DFT results

compound  symmetry  case  theory  remark  N(E) within ~0.4 eV of E$_{F}$ [states/eV per atom]
YPtGa$_{3}$  I$\bar{4}$m2  -  GGA-PBE  -  0.390
NbWSe$_{2}$Te$_{2}$  P3m1  vanadium substituting for tungsten, 1 in 4  optB88-vdW  doubtful  0.583